{"compound": "rhombohedral HgInPSe", "space_group": "R3m", "system": "(10-11) facet", "method": "r2SCAN+rVV10", "surface energy γ [J m-2]": 0.67}